Task: estimate the DFT (r2SCAN) result for O vacancy near the amorphous SiO<sub>2</sub>/amorphous InGaZnO<sub>4</sub> interface (model 2) (0.5 Å deep in a-InGaZnO<sub>4</sub>, measured from interface 1) (remark: one site in one model; one charge is only metastable; the glass itself may hold the carrier; includes a wider rearrangement of the stack; the same calculation in HSE06 missed its lab check).
Answer: thermodynamic transition level ε(+1/0) relative to the valence band maximum of amorphous InGaZnO<sub>4</sub> 1.67 eV